Computed values

Within r2SCAN, Y2Au6Cd [I4/mmm, no. 139] is found to have a ΔE vs. competing phases of 44 meV per atom and a density of states at the Fermi energy of 0.33 per eV per atom.